DFT results

Q: What does HSE12s give for PbSnTeS [#47] (remark: doubtful: it includes the strain energy of another functional's geometry)?
A: The energy of mixing from PbSnS2 and PbSnTe2 in the P4/mmm structure is 70.92 meV/atom.